Computed values

TaN, (10-10) film, about 8 Å thick, with V for the outermost Ta | GGA-PBE | ⟨dNN⟩: 2.050 Å | distance between the outermost atomic planes: 5.290 Å | nearest-neighbour distance from a substitution site to the rest of the slab: 1.977 Å
bcc niobium (110) surface, film thickness 11.7 Å | GGA-PBEsol | electronic density of states near the Fermi level (within about 0.2 eV): 1.416 states/eV per atom
ordered Sn₀.₂₅Si₀.₂₅Ge₀.₅ [P-4m2], point defect P_Ge, 1 in every 16 substituted | r²SCAN | substitution energy: 0.44 eV
ordered Hf₀.₅Ti₀.₅O₂ (100) surface [I-4m2], film thickness 5.9 Å | PBEsol+U | E_vac − E_CBM: 3.66 eV
strontium hydride fluoride (SrHF) [F-43m] | r2SCAN+D4 | atomic volume: 16.3 Å³ per atom
HgIn2, (100) film, about 9 Å thick, with Zn for the outermost Hg | GGA-PBEsol | ⟨dNN⟩: 2.933 Å | distance between the outermost atomic planes: 6.908 Å | nearest-neighbour distance from a substitution site to the rest of the slab: 2.674 Å
monoclinic indium monoselenide [C2/m] | PBEsol+D3(BJ) | calculated minimum vertical band gap: 1.178 eV; vs expt.: InSe (hexagonal layered): smallest direct gap 1.4 eV
HfSn₃Se₈ [P2/m] | PBE+D3(BJ) | average layer spacing d_avg: 6.029 Å
TaW₂MoSe₈ [Pmm2] | GFN1-xTB (tight binding) | electronic density of states near the Fermi level (within about 0.4 eV): 0.389 states/eV per atom
wurtzite AlN [P63mc], (11-20) surface, 6.3 Å film | HSE03 | calculated VBM–CBM gap: 3.74 eV; vs expt.: bulk AlN (wurtzite, P63mc): band gap 6.2 eV (298 K)
ordered BaZr₀.₅Hf₀.₅O₃ [P4/mmm], point defect Cl_O (next to 1 Hf and 1 Zr), dopant: Cl, 16.7% | r²SCAN | total spin magnetic moment of the cell: 0.907 μB | largest on-site spin moment: 0.145 μB
ordered Na₀.₅Li₀.₅Si₂N₃ [Cm] | HSE | calculated VBM–CBM gap: 6.06 eV
TiO2-II [Pbcn], (100) surface, 4.6 Å film | PET-OMat-S+D3(BJ) (machine-learned potential) | surface energy σ: 1.46 J/m²; vs expt.: TiO2 (rutile, P42/mnm): mean surface energy 2.2 J/m² (calorimetry)
ordered Al₀.₅Ga₀.₅VSe₄ [C2] | r²SCAN (remark: doubtful: it includes the strain energy of another functional's geometry) | formation enthalpy: -0.63 eV per atom
TiCo [Pm-3m] | optB88-vdW (remark: doubtful) | spin polarization ratio near the Fermi energy: 7.47 %
Ag₃InS₂ [Ibam] | GGA-PBEsol | volumetric mass density: 5.751 g/cm^3 | ⟨dNN⟩: 2.443 Å | cell parameter a: 7.550 Å | b-axis length: 9.235 Å | length of lattice vector c: 8.324 Å | average nearest-neighbor distance around In (CN = 4): 2.982 Å
ordered PtGe₀.₃₇₅Si₀.₆₂₅ [Cm], neutral point defect Ge_Pt (site 5 of 6), simulation box of 32 atoms | GGA-PBEsol | electronic density of states near the Fermi level (within about 0.4 eV): 0.289 states/eV per atom
PdZrWS₆ [Cm], 2D form, thickness 1 layer | PBE+D3(BJ) (remark: doubtful) | work function Φ: 5.87 eV
perovskite calcium zirconium sulfide | r²SCAN (remark: doubtful: it includes the strain energy of another functional's geometry) | formation enthalpy: -2.04 eV per atom
Hf2MnCo [P4/mmm], (110) surface, 4.4 Å film | LDA (remark: doubtful) | electronic density of states near the Fermi level (within about 0.2 eV): 1.746 states/eV per atom
SnTiO4 [Pmmm] | r²SCAN | atomic volume: 11.3 Å³ per atom
barium sulfite (BaSO₃) [Pnma] | GGA-PBEsol | atomic volume: 16.1 Å³ per atom
GeSi₃C₃Sn [P3m1], neutral point defect V_C (next to 4 Si), simulation box of 32 atoms | GGA-PBE | electronic density of states near the Fermi level (within about 0.4 eV): 0.166 states/eV per atom
IrAl₃ (11-20) surface [P6₃/mmc], film thickness 4.3 Å | GGA-PBEsol | electronic density of states near the Fermi level (within about 0.2 eV): 0.344 states/eV per atom
AgCl [P63mc], (10-10) surface, 14.5 Å film | GGA-PBEsol | E_vac − E_VBM: 6.38 eV; vs expt.: AgCl (Fm-3m): ionisation energy 7.55 eV (UPS)
BiSbTe₃ [Cm], 2D form, thickness 1 layer | PBE+D3 | E_vac − E_VBM: 5.11 eV
ordered HfNCl₀.₅Br₀.₅ [R3m], 2D form, thickness 1 layer | LDA (remark: doubtful: it includes the strain energy of another functional's geometry) | formation enthalpy: -2.14 eV per atom
MoSiC₂ [P3m1], point defect N_C (next to 4 Mo), 1 in every 16 substituted | revPBE (remark: doubtful: it includes the strain energy of another functional's geometry) | substitution energy: -1.44 eV
CaMgC₄ (010) surface [Cm], film thickness 7.4 Å | PBEsol+D3 | calculated VBM–CBM gap: 2.67 eV
titanium digermanide (TiGe₂), slab cut parallel to the (010) plane, about 11 Å thick, with aluminum in place of the outermost germanium | GGA-PBEsol | work function Φ: 4.48 eV
ordered Ge₀.₂₅Si₀.₇₅O₂ [Cmmm], neutral point defect V_Si (site 1 of 2), 24-atom cell, μi = μi(pure element) | GGA-PBEsol | ΔEf: 14.21 eV
3R-InCuO₂ | GGA-PBE | formation enthalpy: -1.11 eV per atom